A C atom (in C2H6Ga; bonded to 3 H and Ga; one of 2 alike) of the adsorbed product of the step O-H* + GaMe3 → O-GaMe2* + CH4 on OH/H-terminated Si(100)-(2×1) (one of each per dimer, all OH on the same side of the dimer row) (coverage = 0.85/nm2) was studied in PBEsol ΔSCF on r²SCAN+rVV10 geometries (remark: its lab check passed, but had no case like this; the surface is metastable, as it has a lower form; the product may have lower forms), where its core-level C 1s binding energy (from the vacuum level of the adsorbate-free surface, calibrated to one measured line) equals 288.40 eV.

Within DD-PBE0 on HSE06 geometries, S on O's site next to interstitial Na in α-quartz SiO2 (P3221) (charge 0, spin 1/2, about C1 symmetry, nucleus: S with 2 Si at 2.06 to 2.24 Å and 1 Na at 2.69 Å, part of the defect, 2.24 Å from the atom with the most spin) is found to have a quadrupole coupling eQVzz/h of ³³S of -19.6 MHz and a net spin on the atom (in its Voronoi cell) of 0.025 electrons.